Calculated properties

Crystal, Symmetry, Case, Functional, Remark, Result
ordered Hf0.5Zr1.5N, No. 38, "S atom occupying a N lattice site (S_N) (next to 1 Hf and 5 Zr), on 1 of 8 sublattice sites", r2SCAN, -, density of states within about 0.4 eV of the Fermi level 0.423 states/eV per atom
Y3LuAs2SbBi, No. 6, -, PET-OMat-S (machine-learned potential), -, shear modulus (Hill average) 37.12 GPa; Young's modulus (Hill average) 93.42 GPa; highest zone-centre vibration of the computed cell 179.7 cm⁻¹; energy of mixing from Lu4As2SbBi and Y4As2SbBi in the P2/m structure 2.095 meV/atom; Poisson's ratio (Hill average) 0.258; longitudinal speed of sound in a polycrystal 4.027 km/s
FeCo2Pt5Ni2, No. 123, "(1 1 0) face, d_slab = 5.7 Å", EAM (force field), -, surface energy 2.54 J/m²
SrAu3, No. 166, -, LDA, doubtful: it includes the strain energy of another functional's geometry, energy of formation -0.48 eV per atom
PtPd4Ni4, No. 139, "neutral Ni-site vacancy (V_Ni), 27 atoms/cell", r2SCAN, -, mean outward shift of the defect site's first shell of neighbours -0.018 Å; largest shift of a host atom 0.035 Å
SrCuBiS3, P21/m, "(001) surface, 8.4 Å film", HLE16, -, ionization potential 6.10 eV
Sc3RuCoAl3Ga, No. 174, -, MACE-MPA-0 (machine-learned potential), -, shear modulus (Hill average) 57.44 GPa; Young's modulus (Hill average) 146.1 GPa; elastic constant C11 184.8 GPa; elastic constant C12 71.72 GPa; elastic constant C13 79.73 GPa; elastic constant C33 136.0 GPa
LaAg4Sn, F-43m, -, PBEsol+D3, -, density of states within about 0.4 eV of the Fermi level 0.500 states/eV per atom
CaLaNiCu, No. 38, -, vdW-DF-cx, -, density of states within about 0.2 eV of the Fermi level 0.764 states/eV per atom; mean Fermi velocity 3.402 10⁵ m/s
VIr3, No. 194, -, LDA, doubtful: it includes the strain energy of another functional's geometry, energy of formation -0.51 eV per atom
WSTe, No. 216, -, HSE12s, -, density of states within about 0.4 eV of the Fermi level 0.580 states/eV per atom
HfZrFe4, F-43m, -, PBEsol, -, density of states within about 0.4 eV of the Fermi level 0.916 states/eV per atom; spin polarisation near the Fermi level -14.61 %; largest spin moment on one atom 1.754 μB